First-principles data

sodium zinc orthosilicate (Na₂ZnSiO₄) (Pc), (001)-plane biaxial strain: +1.2%
functional: revPBE
conduction-band effective mass: 0.43 m₀

CN₂NbTi₂ (P3m1)
functional: PET-OMAD-S (machine-learned potential)
mean atomic volume: 9.9 Å^3/atom